Computed values

crystal  space group  system  functional  substitution energy [eV]
zinc titanium nitride  I4̄2d, #122  phosphorus on the nitrogen site, 1 in 16  DFT-HSE06  2.02